Q: What does r²SCAN give for the Sc-Rh-Ir compound Sc₂RhIr in #123?
A: The Sc 3d partial density of states at the Fermi level per eV per Sc atom is 0.15, the Rh 4d partial density of states at the Fermi level per eV per Rh atom is 0.32 and the Ir 5d partial density of states at the Fermi level per eV per Ir atom is 0.18.

Task: estimate the r²SCAN result for the V-Pd compound VPd₃ in #139.
Answer: V 3d partial density of states at the Fermi level per eV per V atom 2.31 and Pd 4d partial density of states at the Fermi level per eV per Pd atom 0.42

Q: What does r²SCAN give for the Sr-Pt-Ga compound Sr₂Pt₅Ga₄ in #69?
A: The CIELAB lightness L* is 81, the a* value is -2, the b* (CIELAB color) is 8 and the C* value in CIELAB color space is 9.

Q: What does r²SCAN give for cerium iridium hydride (CeIrH₃) in #63?
A: The magnitude of the Ce spin magnetic moment with spin-orbit coupling is 0.85 Bohr magnetons and the net spin magnetic moment including spin–orbit interaction is 1.03 μB per formula unit.

Q: What does r²SCAN give for platinum titanium nitride (PtTi₆N₄) in #63?
A: The real part of the relative permittivity at 633 nm is -4.4 and the absorptive part ε2 of the complex permittivity for 633 nm light is 17.

Task: estimate the r²SCAN result for yttrium nickel sulfide (Y₈Ni₂S) in #12.
Answer: bulk modulus 52 GPa

Q: What does r²SCAN+rVV10 give for CsNaBi in P-1?
A: The mean Bader atomic volume of cesium is 46.3 Å3, the mean Bader atomic volume of sodium is 11.5 Å3 and the mean Bader atomic volume of bismuth is 67.9 Å3.

Task: estimate the r²SCAN result for Hf2NiGa3 in Cm.
Answer: per-atom electron population of the occupied Hf(5d) states 3.1, band center ε_5d − EF of occupied Hf states -2.32 eV, per-atom electron population of the occupied Ni(3d) states 8.8, band center ε_3d − EF of occupied Ni states -2.07 eV, per-atom electron population of the occupied Ga(4s) states 1.0 and band center ε_4s − EF of occupied Ga states -7.28 eV

Task: estimate the r²SCAN result for Mg4ZrRh5 in P4/mmm.
Answer: interband imaginary permittivity ε″ at 3 eV 10 and interband imaginary permittivity ε″ at 5 eV 8.8

Task: estimate the r²SCAN result for Ag12In3Sn in P4/mmm.
Answer: real part of the relative permittivity at 633 nm -20 and absorptive part ε2 of the complex permittivity for 633 nm light 6.5

Task: estimate the r²SCAN+rVV10 result for C₉H₁₆O₄ in #2.
Answer: average net Bader charge per C atom 0.30 e, average net Bader charge per H atom 0.14 e and average net Bader charge per O atom -1.25 e

Task: estimate the r²SCAN shifted to the HSE06 gap result for indium metaphosphate in #9.
Answer: direct absorption onset at α = 1 μm⁻¹ 7.02 eV, calculated offset of the absorption onset above the band gap 0.40 eV, direct absorption onset at α = 10 μm⁻¹ 7.89 eV, α_dir(589 nm) 0.00 per μm and ideal solar cell efficiency for a 0.5 μm thick absorber with direct absorption only 0.0 %

Q: What does r²SCAN+U give for lithium copper nickel fluoride (Li₂CuNiF₆) in #14?
A: The me*[010] is 4.7 mₑ.

Task: estimate the r²SCAN+rVV10 result for silver uranium iodide (AgUI₆) in #162.
Answer: volume 40.0 Å³/atom

Task: estimate the r²SCAN+rVV10 result for gallium molybdenum telluride (GaMo₃Te₃) in #176.
Answer: luminous transmittance of a 10 nm thick film 18 %, hyperbolic bandwidth 0.21 eV and mean interband ε″ (800–2500 nm) 3.8

Q: What does r²SCAN + spin-orbit coupling give for rubidium lithium magnesium oxide (RbLiMgO₂) in #12?
A: The hole-band spin splitting is 0.00 meV, the VB spin-splitting coefficient α is 0.00 eV Å, the conduction-band spin splitting is 0.00 meV and the spin-splitting parameter α of the conduction band is 0.00 eV Å.

Task: estimate the r²SCAN+U+rVV10 result for V₃OF₁₁ in #4.
Answer: dNN(V–O) 1.61 Å and dNN(V–F) 1.73 Å

Task: estimate the r²SCAN result for the Fe-Au-Al compound FeAuAl₂ in #123.
Answer: interband imaginary permittivity ε″ at 0.5 eV 49, interband imaginary permittivity ε″ at 0.75 eV 31, interband imaginary permittivity ε″ at 1 eV 28, interband imaginary permittivity ε″ at 1.25 eV 37, interband imaginary permittivity ε″ at 1.5 eV 45 and interband imaginary permittivity ε″ at 2 eV 21

Q: What does r²SCAN+rVV10 give for platinum titanium sulfide (PtTi₃S₈) in #166?
A: The electron effective mass for density of states calculations is 0.96 mₑ, the CB effective density of states at 300 K is 2.4e+19 per cm³, the energy distance from the lowest conduction band to the next is 0.00 eV, the hole effective mass is 0.34 mₑ, the hole DOS effective mass is 0.90 mₑ and the valence-band effective DOS at 300 K is 2.2e+19 per cm³.

Q: What does r²SCAN+rVV10 give for lithium lanthanum iodide (Li₃LaI₆) in #5?
A: The electron effective mass for density of states calculations is 34 mₑ, the CB effective density of states at 300 K is 5e+21 per cm³, the energy distance from the lowest conduction band to the next is 0.01 eV, the hole effective mass is 1.7 mₑ, the hole DOS effective mass is 2.6 mₑ and the valence-band effective DOS at 300 K is 1.1e+20 per cm³.

Q: What does r²SCAN give for the Pu-In compound PuIn in #123?
A: The C_abs/V of a small sphere in water (400–700 nm) is 17 μm²/μm³ and the C_abs/V of a small sphere in water (700–1350 nm) is 4.6 μm²/μm³.

Task: estimate the r²SCAN result for B2 YCd in Pm-3m.
Answer: C_abs/V of a small sphere in water (400–700 nm) 18 μm²/μm³ and C_abs/V of a small sphere in water (700–1350 nm) 6.2 μm²/μm³

Q: What does r²SCAN+rVV10 give for C₁₁H₁₁NO₅ in #2?
A: The volume is 8.9 Å³/atom.

Q: What does r²SCAN give for Zn₂Se₃O₈ in #15?
A: The per-atom electron population of the occupied Zn(3d) states is 9.9, the occupied Zn 3d band center relative to the valence band maximum is -4.02 eV, the per-atom electron population of the occupied Se(4p) states is 2.1, the occupied Se 4p band center relative to the valence band maximum is -4.64 eV, the per-atom electron population of the occupied O(2p) states is 5.0 and the occupied O 2p band center relative to the valence band maximum is -2.70 eV.